Computed values

## GeVTe3 (R-3, No. 148), same cell size and shape as GeCrTe3
r2SCAN+rVV10 results
density of states N(E) averaged over approximately E_F ± 0.2 eV: 0.230 states/eV per atom
spin polarization ratio near the Fermi energy: 94.13 %
largest local magnetic moment (spin contribution): 2.085 Bohr magnetons

## Au3CuAg2 (C2/m, No. 12)
r2SCAN+SOC results
density of states N(E) averaged over approximately E_F ± 0.2 eV: 0.257 states/eV per atom